crystal; theory; remark; thermodynamic threshold (T = 0 K) [eV]
gas-phase dissociative electron attachment e⁻ + GeCl3(NMe2) → GeCl2(NMe2)⁻ + Cl; ωB97M-V//ωB97X-D3(BJ); not checked against measurements; 0.68